Computed values

formula & space group & system & theory & remark & result & experimental value \\
\hline
InAuZr$_6$ & #210 & - & r2SCAN & - & modulus of rigidity 62 GPa; E 158 GPa & - \\
LiCoO2 & Fd-3m & - & r2SCAN+U & - & D$_{calc}$ 5.13 g/cm³ & LiCoO2 (layered rhombohedral, R-3m): density 5.05 g/cm³ \\
NbZrPbTlO$_6$ & #160 & element: Zr & harmonic phonons in HSE06 (as a correction to r2SCAN's) & - & 1D u$_{rms}$ (Zr, 0 K, HSE06) 0.0337 Å; 1D u$_{rms}$ (Zr, 298 K, HSE06) 0.071 Å & - \\
GaFe$_2$Bi$_3$O$_9$ & #9 & - & HSE06, on the structure from r2SCAN+U, of the electrons alone, at long wavelengths & - & refr. index 2.438; optical birefringence 0.109 & - \\
Cu2TiTa3O11 & Cc & temperature: 300 & r2SCAN+U & without scattering by spins & maximum directional κ$_L$ at 300 K from the r2SCAN+U phonon Boltzmann transport equation 2.35 W m-1 K-1; average lattice thermal conductivity of the isotopically pure crystal at 300 K (BTE, r2SCAN+U) 2.19 W m-1 K-1; a-axis lattice thermal conductivity κ$_{lat}$ at 300 K (r2SCAN+U, phonon BTE) 1.88 W m-1 K-1; lattice thermal conductivity along the b axis at 300 K (BTE, r2SCAN+U) 2.35 W m-1 K-1; r²SCAN+U Boltzmann transport lattice thermal conductivity κ$_{lat}$ along [001] at 300 K 2.25 W m-1 K-1 & - \\
(0 0 1) Mo$_3$V$_2$H surface & #119 & - & r2SCAN & - & work function 4.2 eV & - \\
Be$_4$Si$_2$C$_5$ & #164 & - & r2SCAN & - & net magnetic moment μ 0.0 μB per atom & - \\
Na6CuIn7Se14 & R3 & - & r2SCAN & - & compression modulus 35 GPa & - \\
NbHgO$_3$ & #92 & - & r2SCAN & - & compression modulus 99 GPa & - \\
α-manganese sulfide & #225 & - & r2SCAN+rVV10 & - & lowest Γ-point optical vibrational wavenumber 186 cm-1 & - \\
(1 0 0) Pt$_2$P$_2$S$_3$ surface & #15 & - & r2SCAN & - & surface energy per unit area 0.1 J/m^2 & - \\
ZnY$_5$Sb$_4$ & #87 & - & r2SCAN & - & modulus of rigidity 30 GPa; E 77 GPa & - \\
Zr$_5$YN$_6$ & #12 & - & r2SCAN & - & r2SCAN superconducting gap anisotropy on the Fermi surface 43 %; coherence length ξ of the defect-free superconductor calculated with the r2SCAN functional 72 nm; London magnetic penetration depth of the defect-free crystal 39 nm; twice the first moment of the Eliashberg function α²F(ω) in r2SCAN 1090 meV²; ω$_{log}$ (r2SCAN) 30.4 meV & - \\
Li$_2$Na$_3$SbO$_5$ & #12 & - & r2SCAN & - & theoretical energy gap 2.9 eV & - \\
Hf8O15 & Imm2 & (011) surface & r2SCAN & - & surface energy per unit area 1.2 J/m^2 & - \\
Al$_2$Sc & #194 & - & r2SCAN & - & D$_{calc}$ 3.05 g/cm³; signed distance to the hull of all other phases (positive above) 6 meV per atom; cohesive energy 4.26 eV atom⁻¹; DOS at E$_F$ 0.56 per eV per atom & Al2Sc (Fd-3m): density 3.017 g/cm³ (X-ray density) \\